Simulation summary

Sr2PbSnO6 (No. 14), under 4 GPa by rev-vdW-DF2 -> calculated smallest direct gap 1.576 eV
NaHSe (No. 11) by rSCAN (remark: doubtful: it includes the strain energy of another functional's geometry) -> heat of formation -0.7 eV/atom; vs experimental value: NaHSe (II, R-3m): formation enthalpy -27.8 kcal/mol